Formula & Space group & Case & Theory & Remark & Result \\
\hline
TaPtAl intermetallic & F$\bar{4}$3m & -2.4% strain applied along the [110] axis & LDA & - & volume 17.6 Å³ per atom \\
Li2TlAsI6 & R-3 & - & PBEsol & - & hole mass (harmonic mean over directions) 0.400 m_e; shear modulus (Hill average) 7.99 GPa; Young's modulus (Hill average) 19.91 GPa; elastic constant C11 30.57 GPa; elastic constant C12 9.40 GPa \\
calcium hafnium nitride CaHfN$_2$ & I$\bar{4}$2d & - & LAK & doubtful: it includes the strain energy of another functional's geometry & formation energy -1.64 eV per atom \\
SNF & P$\bar{4}$2$_1$c & at p = 1 GPa & r2SCAN+rVV10 & - & volume 13.5 Å³ per atom \\
K$_2$LiBi intermetallic & Cmcm & - & HISS & - & hole mass (harmonic mean over directions) 1.302 m_e; shear modulus (Hill average) 8.34 GPa; Young's modulus (Hill average) 20.86 GPa; highest zone-centre vibration of the computed cell 430.5 cm⁻¹; Poisson's ratio (Hill average) 0.250; longitudinal speed of sound in a polycrystal 2.777 km/s \\
YTiAl intermetallic & P4/nmm & - & MACE-MPA-0 (machine-learned potential) & - & elastic constant C44 31.97 GPa; Poisson's ratio (Hill average) 0.332 \\
MgHfN2 & R-3m & -0.5% uniaxial strain along [0001] & OFR2 & - & energy relative to the unstrained cell 0.344 meV/atom; uniaxial stress, positive in tension -1.815 GPa \\
gallium aluminum nitride Ga$_2$Al$_3$N$_5$ & I4/mmm & at p = 6 GPa & r²SCAN & - & mean lattice thermal conductivity at 300 K 31.64 W/(m K); lattice thermal conductivity across the c axis at 300 K 34.55 W/(m K); mean lattice thermal conductivity at 300 K with a single isotope of each element 31.90 W/(m K) \\